Formula, Space group, System, Theory, ΔHf [eV per atom]
Sb2TaNbC4, P3m1, 2 + 2 superlattice, PBE+D3(BJ), 0.70
Ni2SeS, P-3m1, 4 + 4 superlattice, DFT (PBE), -0.24